First-principles data

compound; symmetry; system; method; remark; result
Zr4Hg; C2/m; -; SOGGA; -; mean density of states in a window of roughly ±0.2 eV centred on EF 1.042 states/eV per atom
CrTi₄CN₄; #107; -; MS0; -; net spin moment 0.23 μB per atom
PbInTlCaI₆; #146; -; TASK; -; effective mass of electrons 0.97 mₑ
Co₁₁Ir; #189; -; DFT-PBEsol; -; ΔEf 0.01 eV atom⁻¹
AlPt₂Pd₄La₂; #12; -; PET-OMat-S (machine-learned potential); -; bulk modulus K 116 GPa
ZnHgSeTe; #156; -; PBEsol0; -; average volume per atom 28.0 A^3/atom
Mg₄CsSbAs₂; #123; -; MACE-MPA-0+D3(BJ) (machine-learned potential); without LO-TO splitting; ω_max(Γ) 279 cm-1
MoIrO₅; #51; -; DFT-PBEsol; -; lowest optical phonon frequency at Γ (imaginary shown as negative) 98.62 cm-1
Nb3S2; I4/mmm; -; rVV10; -; ΔEf -0.80 eV atom⁻¹
RhRuCa₂O₆; #12; -; r2SCAN+rVV10; -; mean density of states in a window of roughly ±0.2 eV centred on EF 0.636 states/eV per atom
GeC; P3m1; -1% biaxial strain in the (0001) plane; rev-vdW-DF2; -; theoretical energy gap 0.00 eV
AgFe₃Ti₈; #123; -; PET-OMat-S (machine-learned potential); -; ΔEf -0.21 eV atom⁻¹